Calculated properties

According to r2SCAN, Ta2Ba3O7 (space group No. 139) has a net spin moment of 0.00 μB/atom.
According to r2SCAN+U, Sn2CoNiO6 (space group No. 148) has a bulk elastic modulus of 179 GPa.
At the r2SCAN level, AlAuSe2 (space group No. 5) shows a theoretical density of 6.57 g/cm^3 and a crystal binding energy relative to isolated atoms of 3.59 eV/atom.
At the r2SCAN level, Zr4C2PCl2 (space group No. 194) shows a volume of 17.6 Å³ per atom.